First-principles data

Crystal, Symmetry, Case, Functional, Remark, Defect formation energy [eV]
CsAgO, I4/mmm, "neutral Cu interstitial, 36-atom cell, from the pure elements", r²SCAN, -, 1.02
Ca2Pd3NiAs4, P-4m2, "neutral native Ni interstitial, relative to the pure elements, supercell of 30 atoms", optB86b-vdW, doubtful: it includes the strain energy of another functional's geometry, 0.86
RuCu3Zn4, P4/mmm, "neutral vacancy on the Zn sublattice, relative to the pure elements, supercell of 32 atoms", PBEsol, -, 1.56
Ca4Ag3Bi8, P-4m2, "neutral vacancy on the Bi sublattice (site 1 of 4), relative to the pure elements, supercell of 30 atoms", PET-OMAD-S (machine-learned potential), -, 0.79
RaB2SnO6, R-3, "neutral native B interstitial, relative to the pure elements, supercell of 40 atoms", optB88-vdW, doubtful: it includes the strain energy of another functional's geometry, 6.71
In3Se4, -, "neutral vacancy on the Se sublattice (6-fold site) in a sheet, 28-atom host supercell, In-rich regime", r²SCAN, -, 1.02
Cu14ZnGe, Amm2, "neutral vacancy on the Cu sublattice (site 4 of 7), relative to the pure elements, supercell of 48 atoms", PET-OMat-S (machine-learned potential), -, 0.96
Ta2ReS5Se, Cm, "neutral vacancy on the Ta sublattice, relative to the pure elements, supercell of 36 atoms", MACE-MPA-0 (machine-learned potential), doubtful: it includes the strain energy of another functional's geometry, 4.97
LiLa3Ti4O12, Cm, "neutral vacancy on the O sublattice (site 8 of 8), relative to the pure elements, supercell of 40 atoms", HSE06, doubtful: it includes the strain energy of another functional's geometry, 6.43
Y2GaSnGe, P2_1/m, "neutral vacancy on the Ga sublattice, relative to the pure elements, supercell of 30 atoms", SevenNet-0 (machine-learned potential), -, 0.75
Hf8C5N3, R-3m, "neutral vacancy on the C sublattice (site 2 of 3), relative to the pure elements, supercell of 32 atoms", r²SCAN, -, 2.15
Hf2Ta2C3N, Pmmm, "neutral native C interstitial, relative to the pure elements, supercell of 32 atoms", HSE06, doubtful: it includes the strain energy of another functional's geometry, 3.86
NbMo2RuN4, P3m1, "neutral vacancy on the Nb sublattice, relative to the pure elements, supercell of 32 atoms", HSE06, doubtful: it includes the strain energy of another functional's geometry, 3.37
Ag3CuCo2Sn2, R-3m, "neutral vacancy on the Sn sublattice, relative to the pure elements, supercell of 32 atoms", PBEsol, -, 2.35
Ba2SrCaSe4, P2/m, "neutral native Ba interstitial, relative to the pure elements, supercell of 32 atoms", mBEEF, doubtful: it includes the strain energy of another functional's geometry, 3.33
Mo2Al, P-3m1, "neutral Mo vacancy, 27-atom cell, Al-rich", PBEsol, -, 2.03
HfMn3Pt12, P4/mmm, "neutral vacancy on the Pt sublattice (site 2 of 5), relative to the pure elements, supercell of 32 atoms", r²SCAN, -, 1.88
Pb7SSe4Te2, C2/m, "neutral vacancy on the Te sublattice, relative to the pure elements, supercell of 42 atoms", optB88-vdW, doubtful: it includes the strain energy of another functional's geometry, 1.96
NbWCr2, P4/mmm, "neutral Cr vacancy, 32-atom cell, from the pure elements", r²SCAN, -, 2.41
HfTaNbC3, P4mm, "neutral vacancy on the C sublattice (next to 1 Hf, 4 Nb and 1 Ta), relative to the pure elements, supercell of 48 atoms", HSE06, doubtful: it includes the strain energy of another functional's geometry, 0.53
ZnGa2SnN4, I-4, "neutral Sn antisite on the Ga site (site 1 of 2), relative to the pure elements, supercell of 40 atoms", r²SCAN, -, 2.49
Ta3Mo3C4, P4mm, "neutral vacancy on the Mo sublattice (site 1 of 3), relative to the pure elements, supercell of 40 atoms", HSE06, doubtful: it includes the strain energy of another functional's geometry, 2.76
Sr5Pd2Ag, Fmmm, "neutral Sr vacancy (4-fold site), 32-atom cell, from the pure elements", HSE06, doubtful: it includes the strain energy of another functional's geometry, 0.52
Y2CS, R-3m, "neutral Cu interstitial, relative to the pure elements, supercell of 28 atoms", PBEsol, -, 2.03
Zr2Ti6Si7Ge, Cm, "neutral vacancy on the Ti sublattice (site 5 of 5), relative to the pure elements, supercell of 32 atoms", PBEsol, -, 3.60
SnGeSSe3, C2/m, "neutral Se-on-Sn antisite, 24-atom cell, from the pure elements", vdW-DF-cx, doubtful: it includes the strain energy of another functional's geometry, 1.80
La2FeAlO6, R-3, "neutral Al antisite on the Fe site, relative to the pure elements, supercell of 40 atoms", r²SCAN, not the ground state, -4.26
TaNbMo2P4, P3m1, "neutral vacancy on the P sublattice (site 7 of 8), relative to the pure elements, supercell of 48 atoms", PET-OMAD-S (machine-learned potential), -, 3.65
Sn3Ge13, Cm, "neutral vacancy on the Ge sublattice (site 6 of 13), 48-atom host supercell, Ge-rich regime", PBEsol, -, 1.73
Hf5ZnSb3, P63/mcm, "neutral Zn vacancy, 36-atom cell, from the pure elements", PET-MAD-S 1.6 (machine-learned potential), -, 1.12
Zr2PdZn2, P4/mbm, "neutral Zr antisite on the Zn site, relative to the pure elements, supercell of 30 atoms", WC, doubtful: it includes the strain energy of another functional's geometry, 1.04
Zn8S3Se4Te, Pm, "neutral Zn vacancy (site 8 of 8), 32-atom cell, from the pure elements", r²SCAN, doubtful, 3.16